First-principles data

crystal	system	theory	remark	change in n-type Schottky barrier height, ΔSBH_n (positive with rising EWF) [eV]
N_O in the TiN(001)/a-HfO2/TiN(001) stack	interface #1, 4.5 Å from the electrode's outermost atomic layer, in amorphous HfO2, CN = 3 (Hf), 8.6×10¹³/cm²	LAK	one site in one model; the defect moves or rebonds away from this site; includes a wider rearrangement of the stack; only its sign was checked against measurements	0.39
interstitial O atom in a symmetric Ru(0001)/amorphous Al2O3/Ru(0001) structure	3.6 Å from the electrode's outer plane at interface 1, in the amorphous Al2O3, 10.5×10¹³ per cm²	LAK	one site in one model; the defect moves or rebonds away from this site; includes a wider rearrangement of the stack; only its sign was checked against measurements	-0.31